Calculated properties

Zr$_6$PdTe$_2$(10-10) (P-62m, #189), 6.7-Å-thick slab | HISS | calculated band gap: 0.00 eV
NiAgZn$_4$(100) (C2/m, #12), 8.6-Å-thick slab | r2SCAN+rVV10 | calculated band gap: 0.00 eV
Sc$_3$In$_2$Se$_6$(010) (C2/m, #12), 11.5-Å-thick slab | GGA-PBEsol | calculated band gap: 0.00 eV
ZrPtPdIn(110) (F-43m, #216), 6.9-Å-thick slab | GGA-PBEsol | calculated band gap: 0.00 eV
CsRbV$_2$N$_4$ (F-43m, #216) | HSE | calculated band gap: 1.27 eV
Sc$_5$CoNi$_4$ (P4/mmm, #123) | HISS | calculated band gap: 0.00 eV
PdCu$_2$(001) (I4/mmm, #139), 17.8-Å-thick slab | HSE | calculated band gap: 0.00 eV
In$_2$Ga$_3$P$_5$ (I-4m2, #119) | HSEsol+SOC | calculated band gap: 1.81 eV [measured: Ga0.6In0.4P (alloy, F-43m): optical gap 1.85 eV (continuous film 3-3.5 nm thick on GaP(111), ion-implanted and annealed, light absorption edge extrapolation)]
SnS2 (Fd-3m) | HSE06@PBE | calculated band gap: 2.03 eV [measured: SnS2 (P-3m1): band gap 2.1 eV (n-type)]
CaPd$_2$Au$_4$(101) (I4/mmm, #139), 12.7-Å-thick slab | rev-vdW-DF2 | calculated band gap: 0.00 eV
CrPdAs(10-10) (P-62m, #189), 22.4-Å-thick slab | GGA-PBEsol | calculated band gap: 0.00 eV
SrCaTi$_2$O$_6$ (I-42m, #121) | HSE | calculated band gap: 3.66 eV